First-principles data

- rhombohedral Sn$_{3}$Se$_{4}$ (R-3m): r²SCAN+rVV10 color coordinate L* 72, CIELAB a* (+ red, − green) -3, b* -5, CIELAB chroma C* 6
- rhombohedral Sr$_{4}$MgIn$_{2}$ (R-3m): r2SCAN formation energy from the elements -0.34 eV atom⁻¹
- Cd2FeI6 (C2/m): r²SCAN+U+rVV10 shifted to the HSE06 gap direct absorption onset at α = 1 μm⁻¹ 3.19 eV, theoretical E$_{onset}$ − E$_{g}$ 0.26 eV, direct absorption onset at α = 10 μm⁻¹ 3.84 eV, direct absorption coefficient at 589 nm 0.00 per μm, photovoltaic efficiency limit of a 0.5 μm film from direct optical transitions 2.8 %
- hexagonal ScPtP (P-6m2): r2SCAN total DOS at the Fermi energy calculated with SOC 0.37 per eV per atom, cohesive energy E$_{c}$ including the spin-orbit interaction 5.51 eV atom⁻¹
- triclinic Fe$_{9}$O$_{10}$ (P-1): r²SCAN+U shifted to the HSE06 gap long-wavelength refractive index 2.31, high-frequency dielectric constant 5.32, n at 589 nm 2.26, optical anisotropy Δn in the long-wavelength limit 0.187, birefringence value (Δn) at λ = 589 nm 0.629, direct absorption onset at α = 1 μm⁻¹ 1.80 eV
- orthorhombic ScMgAgSn (Pmmm): r2SCAN per-atom electron population of the occupied Sc(3d) states 2.0, Sc 3d-band center vs. E$_{F}$ (occupied states) -1.59 eV, per-atom electron population of the occupied Ag(4d) states 9.8, Ag 4d-band center vs. E$_{F}$ (occupied states) -5.07 eV, per-atom electron population of the occupied Sn(5s) states 1.6, Sn 5s-band center vs. E$_{F}$ (occupied states) -7.56 eV
- monoclinic ordered Cs$_{0.5}$K$_{1.5}$CdPb (Pm): r2SCAN principal component of the electric field gradient at the cesium site -4.51 ×10²¹ V/m², quadrupole asymmetry parameter for cesium 0.25, Cs NQCC (absolute value) 0.374 MHz, frequency of the uppermost Cs NQR line 0.080 MHz, principal component of the electric field gradient at the cadmium site -22.4 ×10²¹ V/m², quadrupole asymmetry parameter for cadmium 0.20
- ScCuAu4Al2 (R-3m): r2SCAN formation energy from the elements -0.46 eV atom⁻¹
- trigonal Na$_{2}$RaCoV$_{2}$O$_{8}$ (P-3): r²SCAN+U theoretical E$_{g}$ 2.84 eV
- orthorhombic ScRu$_{3}$Al$_{2}$ (Cmmm): r2SCAN volume per atom 14.3 Å³/atom
- C17H12O4 (P-1): r²SCAN+rVV10 valence-band separation E$_{v1}$ − E$_{v2}$ 0.19 eV
- monoclinic ReO$_{3}$F (perrhenyl fluoride) (P2/c): r²SCAN+rVV10 volume per atom 13.5 Å³/atom
- orthorhombic SrAgIn$_{4}$ (Cmcm): r2SCAN reflectivity (450 nm) 69 %, reflectivity (550 nm) 72 %, reflectivity (633 nm) 74 %, reflectivity (650 nm) 74 %
- tetragonal Rh$_{2}$IrAl$_{3}$ (P4/mmm): r2SCAN average Bader charge of Rh -2.05 e, average Bader charge of Ir -2.40 e, average Bader charge of Al 2.17 e
- tetragonal Ni$_{6}$Zn$_{2}$N (P4/mmm): r2SCAN N magnetic moment 0.07 μ_B
- orthorhombic Sm$_{3}$RuO$_{7}$ (Amm2): r2SCAN b-axis hole mass m$_{h}$,b 7.1 m_0, hole effective mass along c 11 m_0